Calculated properties

At the r2SCAN+rVV10 level, a surface Al atom (bonded to 3 N, and to F of the adsorbate; 0.1 Å above the adsorbate-free surface's top heavy atom; one of 2 alike) beside intact adsorbed BF3 on clean (10-10) surface of AlN (surface coverage 1.08 nm⁻²) (remark: at best metastable, as a reacted form is lower; a bond of the surface opens) shows a shortest Al-N bond distance of 1.76 Å, a longest Al–N bond of 1.90 Å and a bond length between surface Al and adsorbate F of 1.86 Å.